DFT results

1. reaction Hf(N(CH3)2)3(NH2)(Cp)* → Hf(N(CH3)2)3(Cp)* + NH2* on Hf/N-terminated HfN(100): r2SCAN+rVV10//rev-vdW-DF2 (remark: the same calculation in rev-vdW-DF2 missed its lab check; only an estimate, as no saddle converged) forward activation barrier from the adsorbed reactant 0.95 eV
2. HCOOH* → COOH* + H* on Rh(111) with 2.5 nm⁻² of preadsorbed N,N'-dimethylacetamidinate, 1.57 nm² cell, Me-amd: N,N'-dimethylacetamidinate: optB88-vdW//rev-vdW-DF2 (remark: the same calculation in rev-vdW-DF2 missed its lab check on clean surfaces' barriers; the barrier may be too high, as the path starts above the reactants' lowest state) forward activation barrier from the adsorbed reactant 0.47 eV, reverse reaction barrier with respect to separately adsorbed products 1.07 eV
3. reaction Ni(CH2CHCH2)(Cp)* → Ni(Cp)* + CH2CHCH2* on Ni/Si-terminated NiSi(111) precovered with 5.2 Cl per nm², 1.16 nm² surface supercell: r2SCAN+rVV10//rev-vdW-DF2 (remark: the same calculation in rev-vdW-DF2 missed its lab check on clean surfaces' barriers; the layer rearranges into a higher form than its reference, and a lower one may exist; the search may have missed a lower arrangement of the layer) forward activation barrier from the adsorbed reactant 0.99 eV, transition-state energy referenced to the vapor-phase reactant 0.25 eV
4. dissociation of adsorbed H2O2 into 2 adsorbed OH on Ir(111) at a Cl precoverage of 7.8 nm⁻², 1.03 nm² surface supercell: RPBE//rev-vdW-DF2 (remark: the layer rearranges into a higher form than its reference, and a lower one may exist; the saddle has no imaginary mode on a rigid slab; the search may have missed a lower arrangement of the layer; the saddle is mainly another motion than the bond's breaking; the reactant is unbound in this method, so this means little) forward activation barrier from the adsorbed reactant 0.25 eV
5. reaction Ru(C2H5)Cp(CO)2* → Ru(CH3CH)Cp(CO)2* + H* on Ru(10-15) precovered with 8.9 O per nm², 1.69 nm² surface supercell: r2SCAN+rVV10//rev-vdW-DF2 (remark: the same calculation in rev-vdW-DF2 missed its lab check on clean surfaces' barriers; the layer rearranges into a higher form than its reference, and a lower one may exist; the layer has a lower arrangement that the search missed; the search may have missed a lower arrangement of the layer) forward activation barrier from the adsorbed reactant 0.93 eV
6. elementary step (CH3)2NNH2* → CH3N(CH2)NH2* + H* on CH2CHCH2-covered Mo(110) with 2.7 preadsorbed CH2CHCH2 per nm², 1.12 nm² surface supercell: rev-vdW-DF2 (remark: this method missed its lab check on clean surfaces' barriers) forward activation barrier from the adsorbed reactant 0.41 eV, transition-state energy relative to that on the clean surface, both referenced to the gas phase 0.70 eV
7. the reaction AlH(CH3)2* → Al(CH3)2* + H* on Al/Sc-terminated Al3Sc(111) precovered with 10.3 Sc per nm², 1.16 nm² cell: rev-vdW-DF2 (remark: this method missed its lab check on clean surfaces' barriers; the program warned about an electronic state; it may split as it lands) forward activation barrier from the adsorbed reactant 0.14 eV
8. reaction Al(C2H5)(Cp)* → Al(C2H5)* + (Cp)* on Al/Cu-terminated θ-CuAl2(101): optB88-vdW//rev-vdW-DF2 (remark: the same calculation in rev-vdW-DF2 missed its lab check) forward activation barrier from the adsorbed reactant 0.22 eV
9. loss of one H atom from adsorbed CH3NC(CH3)O to the Co(0001) surface, leaving CH3C(O)NCH2* and H*: rev-vdW-DF2 (remark: this method missed its lab check) forward activation barrier from the adsorbed reactant 0.68 eV
10. reaction Ni(CH2CHCH2)(Cp)* → Ni(CH2CHCH)(Cp)* + H* on Si-terminated NiSi2(111) precovered with 2.6 N(CH3)2 per nm², 1.15 nm² surface supercell: RPBE//rev-vdW-DF2 (remark: the reactant is unbound in this method, so this means little) forward activation barrier from the adsorbed reactant 1.40 eV
11. Ni(C2H4)Cl* dissociation into NiCl* and C2H4* on Ni(111): rev-vdW-DF2 (remark: this method missed its lab check) forward activation barrier from the adsorbed reactant 0.47 eV
12. reaction AlH(N(CH3)3)* → Al(N(CH3)3)* + H* at aluminum-terminated Ni2Al3(10-11): RPBE//rev-vdW-DF2 forward activation barrier from the adsorbed reactant 0.35 eV
13. the reaction Al(CH3)2Cl* → Al(CH3)2* + Cl* on Al-terminated γ-TiAl(110) precovered with 17.5 Al per nm², 1.37 nm² cell: rev-vdW-DF2 (remark: this method missed its lab check on clean surfaces' barriers; an adsorbed state may be short-lived) forward activation barrier from the adsorbed reactant 0.32 eV
14. surface step Si(CH3)(CHCH2)* → SiCHCH2* + CH3* on aluminum/copper-terminated η2-CuAl(001), cell axes b < c < a: RPBE//rev-vdW-DF2 forward activation barrier from the adsorbed reactant 1.12 eV
15. reaction MoF* → Mo* + F* on Si-terminated Mo3Si(110) precovered with 5.9 F per nm², 1.35 nm² surface supercell: rev-vdW-DF2 (remark: this method missed its lab check on clean surfaces' barriers; the layer rearranges into a higher form than its reference, and a lower one may exist; the barrier may be too high, as the path starts above the reactants' lowest state) forward activation barrier from the adsorbed reactant 1.07 eV
16. the reaction Si2Cl6* → SiCl2SiCl3* + Cl* on Co/Si-terminated CoSi(100) precovered with 2.6 acac per nm², 1.56 nm² cell, acac: acetylacetonate: r2SCAN+rVV10//rev-vdW-DF2 (remark: the same calculation in rev-vdW-DF2 missed its lab check on clean surfaces' barriers; getting through the layer probably has a higher barrier; the slab's lower magnetic state isn't used) forward activation barrier from the adsorbed reactant 0.83 eV, transition-state energy referenced to the vapor-phase reactant 0.28 eV
17. loss of one H atom from adsorbed CHC(C)NH2 to the Co/Si-terminated CoSi2(110) surface, leaving CHC(C)NH* and H*: optB88-vdW//rev-vdW-DF2 (remark: the same calculation in rev-vdW-DF2 missed its lab check) forward activation barrier from the adsorbed reactant 0.88 eV
18. dissociation of adsorbed AlCl3 into AlCl2* and Cl* on Al-terminated RuAl(100) bearing 1.9 PF3 per nm², 1.07 nm² surface supercell: rev-vdW-DF2 (remark: this method missed its lab check on clean surfaces' barriers) forward activation barrier from the adsorbed reactant 0.50 eV, transition-state energy referenced to the vapor-phase reactant -1.97 eV
19. the reaction SiHCl3* → SiHCl2* + Cl* on Ru/Si-terminated CsCl-type RuSi(110) precovered with 3.1 PF3 per nm², 0.97 nm² cell: r2SCAN+rVV10//rev-vdW-DF2 (remark: the same calculation in rev-vdW-DF2 missed its lab check on clean surfaces' barriers; the path may rise further; only an estimate, as no saddle converged) forward activation barrier from the adsorbed reactant 0.38 eV, reverse reaction barrier with respect to separately adsorbed products 1.15 eV, transition-state energy referenced to the vapor-phase reactant -0.13 eV
20. dissociation of adsorbed Mo(PF3)6 into adsorbed Mo(PF3)5 and PF3 on the Si-terminated (112) surface of tetragonal MoSi2 carrying 3.6 CH3 per nm², 1.65 nm² surface supercell: optB88-vdW//rev-vdW-DF2 (remark: the same calculation in rev-vdW-DF2 missed its lab check on clean surfaces' barriers; the barrier may be too high, as the path starts above the reactants' lowest state; only an estimate, as no saddle converged) forward activation barrier from the adsorbed reactant 1.74 eV, transition-state energy referenced to the vapor-phase reactant 0.91 eV, transition-state energy relative to that on the clean surface, both referenced to the gas phase 0.40 eV
21. Ta(CH3O)4(NH3)* → Ta(CH3O)4* + NH3* on the N-terminated ε-TaN(10-11) surface: optB88-vdW//rev-vdW-DF2 (remark: the same calculation in rev-vdW-DF2 missed its lab check) forward activation barrier from the adsorbed reactant 0.64 eV
22. the reaction Hf(CH3O)(MeCp)2* → Hf(CH3O)(MeCp)* + (MeCp)* on Si-terminated HfSi(210) (axes b < c < a): RPBE//rev-vdW-DF2 (remark: DFT didn't follow the whole path) forward activation barrier from the adsorbed reactant 0.74 eV
23. reaction cod* → cyclo[CH2CH2CHCHCH2CHCHCH]* + H* on Pt(111), cod: 1,5-cyclooctadiene: r2SCAN+rVV10//rev-vdW-DF2 (remark: the same calculation in rev-vdW-DF2 missed its lab check) forward activation barrier from the adsorbed reactant 0.72 eV, transition-state energy referenced to the vapor-phase reactant -2.02 eV
24. Zr(CH3)F3* → ZrF3* + CH3* step on Al-terminated D0₂₃ ZrAl3(110): RPBE//rev-vdW-DF2 forward activation barrier from the adsorbed reactant 0.64 eV